Calculated properties

reaction Cu(P(CH3)3)(acac)* + H* → Cu(P(CH3)3)* + Hacac* on Al-terminated θ-CuAl2(001), Hacac: acetylacetone (enol), acac: acetylacetonate
functional: harmonic transition-state theory on RPBE//rev-vdW-DF2
remark: a bond is so stretched that an adsorbate may be little more than its pieces; the barrier may be far too high, as the path may not begin at the reactant's lowest pose; probably too high; only an estimate, as no saddle converged
log10 of the forward rate constant in s⁻¹ (200 °C, per site at unit coverages): 0.2
log10 of the forward rate constant in s⁻¹ (300 °C, per site at unit coverages): 2.8
log10 of the forward rate constant in s⁻¹ (400 °C, per site at unit coverages): 4.7

surface dissociation step Ti(NH)Br2* + * → Ti(NH)Br* + Br* on N/Ti-terminated TiN(100)
functional: harmonic transition-state theory on r2SCAN+rVV10//rev-vdW-DF2
remark: the same calculation in rev-vdW-DF2 missed its lab check on barriers
log10 of the forward rate constant in s⁻¹ (200 °C): 2.8
log10 of the forward rate constant in s⁻¹ (300 °C): 4.6
log10 of the forward rate constant in s⁻¹ (400 °C): 5.8
log10 of the backward rate constant in s⁻¹ (300 °C, per site at unit coverages): 10.9

reaction Al(EtCp)Cl2* → Al(EtCp)Cl* + Cl* on Al/Ni-terminated NiAl(110)
functional: harmonic transition-state theory on RPBE//rev-vdW-DF2
log10 of the forward rate constant in s⁻¹ (200 °C): 10.5
log10 of the forward rate constant in s⁻¹ (300 °C): 10.9
log10 of the forward rate constant in s⁻¹ (400 °C): 11.2
log10 of the backward rate constant in s⁻¹ (300 °C, per site at unit coverages): 12.2
log10 of the reaction probability per collision from the gas (300 °C): -5.3

the reaction HCN* → CN* + H* on Si-terminated C49-TiSi2(021) (axes a < c < b)
functional: harmonic transition-state theory on r2SCAN+rVV10//rev-vdW-DF2
remark: the same calculation in rev-vdW-DF2 missed its lab check on barriers
log10 of the forward rate constant in s⁻¹ (200 °C): 3.6
log10 of the forward rate constant in s⁻¹ (300 °C): 5.3
log10 of the forward rate constant in s⁻¹ (400 °C): 6.5
log10 of the backward rate constant in s⁻¹ (300 °C, per site at unit coverages): 7.0
log10 of the reaction probability per collision from the gas (300 °C): 0.0

reaction C2H4* → CH2CH* + H* on Si-terminated ZrSi2(021) (axes c < a < b)
functional: harmonic transition-state theory on optB88-vdW//rev-vdW-DF2
remark: the same calculation in rev-vdW-DF2 missed its lab check on barriers; the barrier may be too low, as DFT didn't follow the whole path
log10 of the forward rate constant in s⁻¹ (200 °C): 4.5
log10 of the forward rate constant in s⁻¹ (300 °C): 6.0
log10 of the forward rate constant in s⁻¹ (400 °C): 7.0
log10 of the backward rate constant in s⁻¹ (300 °C, per site at unit coverages): 1.9
log10 of the reaction probability per collision from the gas (300 °C): -1.0

dissociation step *CH2CCHCCH → *CH2CCHC + *CH on the (111) facet of NiSi terminated by both Ni and Si
functional: harmonic transition-state theory on RPBE//rev-vdW-DF2
remark: the saddle has no imaginary mode on a rigid slab; a much lower path may exist
log10 of the forward rate constant in s⁻¹ (200 °C): -10.7
log10 of the forward rate constant in s⁻¹ (300 °C): -6.6
log10 of the forward rate constant in s⁻¹ (400 °C): -3.7
log10 of the backward rate constant in s⁻¹ (300 °C, per site at unit coverages): -0.6
log10 of the reaction probability per collision from the gas (300 °C): -0.3

conversion of adsorbed CHCHCHCH and adsorbed oxygen into adsorbed CHCHCHC and adsorbed OH on Ru(0001)
functional: harmonic transition-state theory on optB88-vdW//rev-vdW-DF2
remark: the same calculation in rev-vdW-DF2 missed its lab check on barriers
log10 of the forward rate constant in s⁻¹ (200 °C, per site at unit coverages): -1.7
log10 of the forward rate constant in s⁻¹ (300 °C, per site at unit coverages): 1.0
log10 of the forward rate constant in s⁻¹ (400 °C, per site at unit coverages): 2.8
log10 of the backward rate constant in s⁻¹ (300 °C, per site at unit coverages): 3.7

C2H6* → 2 CH3* on Al-terminated RuAl(100)
functional: harmonic transition-state theory on optB88-vdW//rev-vdW-DF2
remark: the same calculation in rev-vdW-DF2 missed its lab check on barriers
log10 of the forward rate constant in s⁻¹ (200 °C): -11.3
log10 of the forward rate constant in s⁻¹ (300 °C): -7.0
log10 of the forward rate constant in s⁻¹ (400 °C): -4.0
log10 of the backward rate constant in s⁻¹ (300 °C, per site at unit coverages): -11.3
log10 of the reaction probability per collision from the gas (300 °C): -18.7